First-principles data

PBE predicts that the cesium cerium oxide CsCeO₂ [P4/mmm] (under uniaxial strain of +2% in the [001] direction, other dimensions fixed) has a magnetic moment per atom of 0.21 μ_B/atom. PBEsol gives hexagonal LiO [P6₃/mmc] (under uniaxial strain of +1% in the [112̄0] direction, other dimensions fixed) a strain energy of 0.206 meV atom⁻¹ and a tension-positive uniaxial stress of 1.687 GPa. PBE predicts that antifluorite Li₂Te (external pressure of 6 GPa) has a static dielectric constant of 7.3. rev-vdW-DF2 predicts that NbMoS₃Se [P3m1] (under biaxial strain of +2.4% in the (101̄0) plane, other dimensions fixed) has a nearest-neighbor distance averaged over all atoms of 2.467 Å, a shortest Se–neighbor distance in the first coordination shell of 2.543 Å and a distance from Se to its farthest first-shell neighbor of 2.560 Å.